{"compound": "C3 Nb1 Si1 Ta3", "space_group": "Immm, orthorhombic", "method": "DFT (PBEsol)", "density of states N(E) averaged over approximately E_F ± 0.2 eV [states/eV per atom]": 0.446}